formula, case, method, remark, closest bonding distance of adsorbate F to surface Hf [angstrom], largest C-F bond length change upon adsorption [angstrom]
octafluorocyclobutane adsorbed on amorphous HfO2 with 6.7 OH per nm², associative (non-dissociative) adsorption at 0.84 nm⁻², r2SCAN+rVV10, "one small patch, and a learned potential made the glass", 2.94, 0.018